First-principles data

Within DFT-r2SCAN, Co1 Ge1 [P2₁/c, No. 14] is found to have an E_f of 0.02 eV/atom.